Computed values

We ran HSE on tetragonal Cu2MnSiS4 (space group I-42m, no. 121) and found that its calculated band gap Eg is 2.24 eV.

We ran HISS on an orthorhombic Pt3Sn2(110) slab (space group Pnma, no. 62) (8.9 Å film) and found that its D(E) averaged from about 0.2 eV below to about 0.2 eV above EF is 0.348 states/eV per atom.

We ran HSE06+D3(BJ) on a neutral S vacancy (V_S) (site 3 of 5) in trigonal W2MoS5Te (space group P3m1, no. 156) (36-atom cell) and found that its calculated electronic gap between occupied and empty levels is 0.150 eV, its total magnetization of the cell is 0.000 μ_B and its largest atomic spin magnetic moment is 0.000 μ_B.

We ran HSE on a neutral Se vacancy (V_Se) in a sheet of Mg2SeI2 (35-atom cell) and found that its calculated maximum gap around the Fermi energy is 1.832 eV and its calculated electronic gap between occupied and empty levels is 1.832 eV.